Task: estimate the rev-vdW-DF2//r2SCAN+rVV10 result for the reaction O-[C4H12NSi]* + WF6 → O-WF5* + [C4H12NSi]F at a full inhibitor layer of bis(dimethylamino)dimethylsilane (bound by SiMe2(NMe2)2 + H* → SiC4H12N* + C2H7N; 2.1 per nm²) on amorphous SiO<sub>2</sub> with 4.1 OH per 100 Å² of surface (A = 1.45 nm² per cell) (remark: not checked against measurements; one patch of a glass that a learned potential made; the slab has a lower form).
Answer: apparent barrier (transition state vs. separated reactants) 1.30 eV, E<sub>a</sub> from the adsorbed state 1.66 eV, adsorbed-product state energy with respect to the isolated reactants -0.05 eV and overall reaction energy, separated reactants to separated products -0.32 eV

Task: estimate the rev-vdW-DF2//r2SCAN+rVV10 result for the reaction [C4H7O]* + Hf(NMe2)4 → NMe2* + [C4H7O]Hf(NMe2)3* (Hf(NMe2)4 = tetrakis(dimethylamido)hafnium) at a full inhibitor layer of butanal (bound by butanal → C4H7O* + ½ H2; 4.0 per nm²) on clean (110) facet of W (A = 1.48 nm² per cell) (remark: not checked against measurements; from a constrained structure, not a true saddle).
Answer: apparent barrier (transition state vs. separated reactants) 3.51 eV and E<sub>a</sub> from the adsorbed state 4.08 eV

Task: estimate the rev-vdW-DF2//r2SCAN+rVV10 result for the reaction Mo(CO)6 → Mo(CO)5* + CO at a full inhibitor layer of butanoic acid (bound by nPrCOOH + OH* → C4H7O2* + H2O; 4.5 per nm²), less one molecule per cell, on amorphous Al<sub>2</sub>O<sub>3</sub> with 7.2 OH per 100 Å² of surface (A = 1.11 nm² per cell) (remark: not checked against measurements; an unconfirmed saddle; one patch of a glass that a learned potential made; the reference layer relaxed to a lower form; the slab has a lower form).
Answer: apparent barrier (transition state vs. separated reactants) 1.48 eV and E<sub>a</sub> from the adsorbed state 2.13 eV

Q: What does HSE06-D3(BJ)//r2SCAN+rVV10 give for the reaction [CH3O3S]* + Ru(EtCp)2 → EtCp* + [CH3O3S]Ru(EtCp) (Ru(EtCp)2 = bis(ethylcyclopentadienyl)ruthenium) at a full inhibitor layer of methanesulfonic acid (bound by MeSO3H + NH2* → CH3SO3* + NH3; 3.4 per nm²) on amorphous Si<sub>3</sub>N<sub>4</sub> film surface with NH<sub>2</sub> and NH site densities of 4.3 and 4.3 nm⁻², respectively (A = 1.16 nm² per cell) (remark: not checked against measurements; from a constrained structure, not a true saddle; its edge-sharing tetrahedra may be unusually reactive; one patch of a glass that a learned potential made; the slab has a lower form)?
A: The apparent barrier (transition state vs. separated reactants) is 5.28 eV and the E<sub>a</sub> from the adsorbed state is 6.12 eV.